Simulation summary

| Formula | System | Method | Remark | Result |
|---|---|---|---|---|
| Al2O3 (amorphous, bare surface) | reaction [C6H6N]* + Ru(tmm)(CO)3 → [C6H6N]Ru(tmm)(CO)2* + CO (Ru(tmm)(CO)3 = tricarbonyl(trimethylenemethane)ruthenium) at a full inhibitor layer of aniline (bound by aniline → C6H6N* + H*; 2.7 per nm²), less one molecule per cell,, 1.11 nm² supercell | optB88-vdW//r2SCAN+rVV10 | not checked against measurements; one patch of a glass that a learned potential made | final-state energy with products adsorbed, relative to reactants at infinite separation 0.64 eV; reaction energy from the separated reactants to the separated products 1.10 eV |
| model native oxide of W: a-WO3, 4.1 OH nm⁻² | reaction O-[C5H13O2Si]* + MoO2Cl2 → O-MoOCl2(O[C5H13O2Si])* at a full inhibitor layer of trimethoxy(propyl)silane (bound by Si(nPr)(OMe)3 + H* → SiC5H13O2* + CH4O; 2.0 per nm²), less one molecule per cell,, 1.46 nm² supercell | optB88-vdW//r2SCAN+rVV10 | not checked against measurements; one patch of a glass that a learned potential made | final-state energy with products adsorbed, relative to reactants at infinite separation -0.18 eV |
| wurtzite-structure (B4) CoO(0001) with 5.7 bridging OH per nm², standing in for the native oxide of cobalt | reaction HfCl4 → HfCl4* (between the inhibitors) at a full inhibitor layer of butylphosphonic acid (bound by BuPO3H2 → PC4H10O3* + H*; 2.8 per nm²), 1.40 nm² supercell | HSE06-D3(BJ)//r2SCAN+rVV10 | not checked against measurements | final-state energy with products adsorbed, relative to reactants at infinite separation -2.26 eV |
| clean Cu(111) surface | reaction TiI4 → TiI3* + I*, 0.88 nm² supercell | optB88-vdW//r2SCAN+rVV10 | not checked against measurements | final-state energy with products adsorbed, relative to reactants at infinite separation -2.29 eV |
| amorphous Si3N4 with 4.3 NH2 and 4.3 NH per nm², carrying the product of N-H* + Ru(cymene)(chd) → N-Ru(cymene)(chd·H)* | reaction Ru(cymene)(chd·H)* + H2 → RuH(cymene)* + chd·H2, 1.16 nm² supercell | optB88-vdW//r2SCAN+rVV10 | not checked against measurements; its edge-sharing tetrahedra may be unusually reactive; one patch of a glass that a learned potential made; the reference surface relaxed to a lower form; the slab has a lower form; the surface rearranged as it relaxed | reaction energy from the separated reactants to the separated products 1.31 eV |
| hydroxylated monoclinic HfO2(-111) surface with 2.3 terminal and 2.3 bridging OH groups per nm² | reaction O-[C3H9Si]* + MoO2Cl2 → O-MoOCl2(O[C3H9Si])* at a full inhibitor layer of (dimethylamino)trimethylsilane (bound by SiMe3(NMe2) + H* → SiC3H9* + C2H7N; 3.1 per nm²), less one molecule per cell,, 1.31 nm² supercell | optB88-vdW//r2SCAN+rVV10 | not checked against measurements; the reference layer relaxed to a lower form | final-state energy with products adsorbed, relative to reactants at infinite separation -1.89 eV |
| clean distorted cubic-phase TaN(100) | reaction BuSH → SBu* + H* (by S-H scission, on the surface's metal atoms; BuSH = butanethiol), 1.54 nm² supercell | RPBE//r2SCAN+rVV10 | not checked against measurements; a structure isn't fully relaxed; its electronic state is in doubt; the ideal slab's distortion is peculiar to this cell | ΔE, separated reactants → adsorbed products, annealed surface -1.45 eV |
| amorphous SiO2 with 4.1 OH/nm² | reaction AlH3(NMe3) → AlH3* + NMe3 (AlH3(NMe3) = trihydrido(trimethylamine)aluminium) at a full inhibitor layer of (dimethylamino)trimethylsilane (bound by SiMe3(NMe2) + H* → SiC3H9* + C2H7N; 2.8 per nm²), less one molecule per cell,, 1.45 nm² supercell | rev-vdW-DF2//r2SCAN+rVV10 | not checked against measurements; one patch of a glass that a learned potential made; the slab has a lower form | reaction energy from the separated reactants to the separated products 0.48 eV |
| clean Mo(110) surface | reaction [O]* + MoO2Cl2 → Cl* + [O]MoO2Cl* at a full inhibitor layer of acetic acid (bound by AcOH → C2H3O* + O* + ½ H2; 3.9 per nm²), 1.54 nm² supercell | r2SCAN+rVV10 | not checked against measurements; what leaves is a radical | reaction energy from the separated reactants to the separated products 3.75 eV |
| clean Ir(111) surface | reaction MoCl5 → MoCl5* (between the inhibitors) at a full inhibitor layer of (dimethylamino)trimethylsilane (bound by SiMe3(NMe2) → SiC5H14N* + ½ H2; 1.9 per nm²), 1.59 nm² supercell | r2SCAN+rVV10 | not checked against measurements; the inhibitors move aside, over an unknown barrier | final-state energy with products adsorbed, relative to reactants at infinite separation -3.02 eV |
| bare W(110) | reaction Mo(CO)6 → Mo(CO)5* + CO* at a full inhibitor layer of (dimethylamino)dimethyl(octyl)silane (bound by SiMe2(nOct)(NMe2) → SiC11H26N* + CH3*; 1.3 per nm²), less one molecule per cell,, 1.48 nm² cell | optB88-vdW//r2SCAN+rVV10 | not checked against measurements | final-state energy with products adsorbed, relative to reactants at infinite separation -4.54 eV |
| hydroxylated hexagonal La2O3(0001), with 10.0 OH per nm² | reaction [C6H6N]* + MoO2Cl2 → Cl* + [C6H6N]MoO2Cl at a full inhibitor layer of aniline (bound by aniline + OH* → C6H6N* + H2O; 3.3 per nm²), 1.20 nm² cell | r2SCAN+rVV10 | not checked against measurements; other bonds change too; the slab has a lower form; the surface has many forms, and lower ones may exist | final-state energy with products adsorbed, relative to reactants at infinite separation -1.66 eV |